crystal	space group	case	method	site-projected net spin of p character (PAW sphere) [electrons]
monoclinic hafnium oxide	#14	Zr on the Hf site neighboring La on the Hf site, charge 0, spin 1/2, about C1 symmetry, nucleus: O with 1 O at 2.09 Å and 4 Hf at 2.19 to 2.46 Å, 2.09 Å from the atom with the most spin	HSE06 hybrid DFT	0.386